1. clean Ir(111) surface, surface Ir atom (bonded to 9 Ir, and to 2 C of the adsorbate; 0.2 Å above the adsorbate-free surface's top heavy atom) beside intact adsorbed CoCp2, coverage 0.98 per nm²: PBEsol ΔSCF on r²SCAN+rVV10 geometries (remark: its lab check passed, but had no case like this; partly dissociated, with a bond stretched by over 18%; may be in another magnetic state) EB(Ir 4f7/2) (EF = 0, calibrated to one experimental line) 60.66 eV, Ir 4f7/2 core-level shift with respect to the substrate line -0.14 eV